rev-vdW-DF2 run on PO adsorbed on Mo(321) finished: net Bader charge of the adsorbate = -1.22 e, work-function difference between the surface with and without the adsorbate, one adsorbate per 1.11 nm² = 0.14 eV, highest unscaled harmonic adsorbate frequency ω_max = 524 cm⁻¹
r2SCAN+rVV10 run on H2O on amorphous SiO2 with 4.1 Si-CH3 groups/nm², molecularly adsorbed at 0.69 per nm² (remark: one small patch, and a learned potential made the glass) finished: net Bader charge of the adsorbate = -0.01 e, adsorption-induced vacuum level shift = 0.16 eV
r2SCAN+rVV10 run on atomic H adsorbed on Ru(0001), with a full layer of H in fcc hollows, coverage 0.99 per nm² finished: net Bader charge of the adsorbate = -0.06 e, work function change upon adsorption = -0.06 eV, absolute Hirshfeld spin moment of the adsorbate = 0.00 μB
r2SCAN+rVV10 run on aniline adsorbed on bare TiN(111), ending in Ti, coverage 1.08 per nm², intact (remark: the slab's magnetism is unchecked; the slab's magnetism is probably much exaggerated) finished: net Bader charge of the adsorbate = -2.39 e, work function change upon adsorption = -1.08 eV, absolute Hirshfeld spin moment of the adsorbate = 0.19 μB
r2SCAN+rVV10 run on MoO2Cl2 on clean Ni(111), molecularly adsorbed at 1.20 per nm² (remark: at best metastable, as a reacted form is lower in r2SCAN+rVV10) finished: net Bader charge of the adsorbate = -1.05 e, work function change upon adsorption = 0.35 eV, absolute Hirshfeld spin moment of the adsorbate = 0.68 μB
r2SCAN+rVV10 run on NMe3 adsorbed on amorphous Si2N2O with 1.7 NH2, 3.4 OH and 3.4 NH per nm², molecularly adsorbed at 0.85 per nm² (remark: one small patch, and a learned potential made the glass; the surface is metastable, as it has a lower form) finished: net Bader charge of the adsorbate = 0.09 e, adsorption-induced vacuum level shift = -0.70 eV
r2SCAN+rVV10 run on thiophene adsorbed on Si(100)-(2×1), with one H on each dimer atom, molecularly adsorbed at 0.85 per nm² finished: net Bader charge of the adsorbate = 0.01 e, adsorption-induced vacuum level shift = -0.13 eV
r2SCAN+rVV10 run on SiH3(NMe2) adsorbed on bare cubic TaN(100), distorted, coverage 0.65 per nm², intact (remark: the thin slab distorts; the surface is metastable, as it has a lower form) finished: net Bader charge of the adsorbate = 0.18 e, work function change upon adsorption = -0.30 eV
rev-vdW-DF2 run on Ir(211) with adsorbed CHCH2CHC finished: net Bader charge of the adsorbate = -0.48 e, work-function difference between the surface with and without the adsorbate, one adsorbate per 1.09 nm² = -0.50 eV, highest unscaled harmonic adsorbate frequency ω_max = 2998 cm⁻¹
rev-vdW-DF2 run on (CH3)2NNH2 adsorbed on Rh(111) with a precoverage of 7.9 NH nm⁻², 1.01 nm² surface supercell finished: net Bader charge of the adsorbate = 0.01 e, adsorption-induced work function change = -0.13 eV, highest unscaled harmonic adsorbate frequency ω_max = 3268 cm⁻¹
rev-vdW-DF2 run on Ir(acac)(CO) adsorbed on Al/Ir-terminated IrAl(110), acac: acetylacetonate finished: net Bader charge of the adsorbate = -1.62 e, work-function difference between the surface with and without the adsorbate, one adsorbate per 1.79 nm² = -0.45 eV, highest unscaled harmonic adsorbate frequency ω_max = 3049 cm⁻¹
rev-vdW-DF2 run on Mo((CH3)3CN) adsorbed on Si-terminated hexagonal MoSi2(10-11) finished: net Bader charge of the adsorbate = -1.06 e, work-function difference between the surface with and without the adsorbate, one adsorbate per 1.07 nm² = -1.39 eV, highest unscaled harmonic adsorbate frequency ω_max = 3008 cm⁻¹
r2SCAN+rVV10 run on RuCp2 adsorbed on bare C54-TiSi2(001), coverage 0.64 per nm², intact (remark: partly dissociated, with a bond stretched by over 18%; the thin slab distorts; the surface is metastable, as it has a lower form) finished: net Bader charge of the adsorbate = -0.97 e, work function change upon adsorption = -0.28 eV
rev-vdW-DF2 run on Co(0001) with adsorbed CH3N(CH3)CH2CHN(CH3)CH3 finished: net Bader charge of the adsorbate = -0.28 e, work-function difference between the surface with and without the adsorbate, one adsorbate per 0.85 nm² = -1.91 eV, highest unscaled harmonic adsorbate frequency ω_max = 3007 cm⁻¹
r2SCAN+rVV10 run on Ga(NMe2)3 adsorbed on hydroxylated wurtzite ZnO(10-10), with 3.0 terminal OH, 3.0 bridging OH and 3.0 H2O per nm², molecularly adsorbed at 0.75 per nm² (remark: at best metastable, as a reacted form is lower in r2SCAN+rVV10; a bond of the surface opens) finished: net Bader charge of the adsorbate = 0.02 e, adsorption-induced vacuum level shift = 0.36 eV
rev-vdW-DF2 run on Cu(111) with adsorbed SiH3SiH2 finished: net Bader charge of the adsorbate = 0.07 e, work-function difference between the surface with and without the adsorbate, one adsorbate per 0.9 nm² = -0.31 eV, highest unscaled harmonic adsorbate frequency ω_max = 2115 cm⁻¹
r2SCAN+rVV10 run on TiCl4 adsorbed on fluorinated anatase TiO2(001), with 4.7 terminal F per nm², molecularly adsorbed at 0.78 per nm² (remark: the real surface's reconstruction is left out) finished: net Bader charge of the adsorbate = -0.01 e, adsorption-induced vacuum level shift = -0.10 eV
rev-vdW-DF2 run on Cu(acac)2 adsorbed on Al-terminated θ-CuAl2(001) precovered with 21.9 Cu per nm², 1.83 nm² cell, acac: acetylacetonate (remark: the surface itself rearranges; the layer rearranges into a lower form than its reference; an adsorbed state may be short-lived; it may split as it lands; the layer is metastable) finished: net Bader charge of the adsorbate = -0.85 e, adsorption-induced work function change = -0.56 eV, highest unscaled harmonic adsorbate frequency ω_max = 3062 cm⁻¹
r2SCAN+rVV10 run on atomic H adsorbed on bare Ag(111), coverage 0.87 per nm² finished: net Bader charge of the adsorbate = -0.24 e, work function change upon adsorption = 0.03 eV, absolute Hirshfeld spin moment of the adsorbate = 0.00 μB
r2SCAN+rVV10 run on N2 adsorbed on amorphous Al2O3 with 7.2 OH per nm², coverage 0.90 per nm², intact (remark: one small patch, and a learned potential made the glass; the surface is metastable, as it has a lower form) finished: net Bader charge of the adsorbate = -0.01 e, adsorption-induced vacuum level shift = -0.16 eV
rev-vdW-DF2 run on surface-bound N(CH3)2 on silicon-terminated TaSi2(10-12) finished: net Bader charge of the adsorbate = -0.72 e, work-function difference between the surface with and without the adsorbate, one adsorbate per 1.53 nm² = -0.54 eV, highest unscaled harmonic adsorbate frequency ω_max = 3021 cm⁻¹
r2SCAN+rVV10 run on CF2 on F-terminated monoclinic HfO2(-111), 18.3 F per nm², molecularly adsorbed at 0.76 per nm² (remark: the surface is metastable, as it has a lower form) finished: net Bader charge of the adsorbate = 0.08 e, adsorption-induced vacuum level shift = -0.35 eV
r2SCAN+rVV10 run on CH4 on an initially clean (110) surface of RuAl, molecularly adsorbed at 1.00 per nm² finished: net Bader charge of the adsorbate = -0.01 e, work function change upon adsorption = -0.30 eV
r2SCAN+rVV10 run on AlMe3 adsorbed on amorphous Si3N4 with 4.3 NH2 and 4.3 NH per nm², molecularly adsorbed at 0.86 per nm² (remark: one small patch, and a learned potential made the glass; the surface is metastable, as it has a lower form) finished: net Bader charge of the adsorbate = 0.01 e, adsorption-induced vacuum level shift = 0.94 eV
rev-vdW-DF2 run on Mo(N(CH3)2)2 adsorbed on Mo/N-terminated β-Mo2N(001) finished: net Bader charge of the adsorbate = -0.45 e, work-function difference between the surface with and without the adsorbate, one adsorbate per 1.08 nm² = -0.77 eV, highest unscaled harmonic adsorbate frequency ω_max = 3012 cm⁻¹
rev-vdW-DF2 run on Hf(HN(CH3)2)(N(CH3)2)2(NH) adsorbed on Hf/N-terminated HfN(100) (remark: the program warned about an electronic state) finished: net Bader charge of the adsorbate = -0.62 e, work-function difference between the surface with and without the adsorbate, one adsorbate per 1.54 nm² = -0.84 eV, highest unscaled harmonic adsorbate frequency ω_max = 3416 cm⁻¹
rev-vdW-DF2 run on ring fragment cyclo[CH2CH2CH2CH2CH] adsorbed on the Si-terminated NbSi2(10-12) facet finished: net Bader charge of the adsorbate = -0.65 e, work-function difference between the surface with and without the adsorbate, one adsorbate per 1.53 nm² = -0.48 eV, highest unscaled harmonic adsorbate frequency ω_max = 3001 cm⁻¹
rev-vdW-DF2 run on Ni(CH3CH(CH3)NC(CH3)NC(CH3)CH3)(iPr-amd) adsorbed on Al/Ni-terminated NiAl(110), iPr-amd: N,N'-diisopropylacetamidinate (remark: some starts fell apart, so it may be short-lived) finished: net Bader charge of the adsorbate = -2.09 e, work-function difference between the surface with and without the adsorbate, one adsorbate per 1.64 nm² = -1.52 eV, highest unscaled harmonic adsorbate frequency ω_max = 3107 cm⁻¹
r2SCAN+rVV10 run on Zr(NMe2)4 adsorbed on bare Ta(110), coverage 0.81 per nm², intact finished: net Bader charge of the adsorbate = -0.70 e, work function change upon adsorption = -1.84 eV